| crystal | space group | functional | computed band gap [eV] | observed |
|---|---|---|---|---|
| Li2CdO2 | No. 43 | DFT-r2SCAN | 2.27 | - |
| bracewellite (chromium oxide hydroxide) | - | DFT-HSE06 | 4.67 | CrO(OH) (phase not stated): optical gap 3.0 eV (n-type inner layer of passive film on Cr, pH 8.5 buffer, photocurrent spectroscopy) |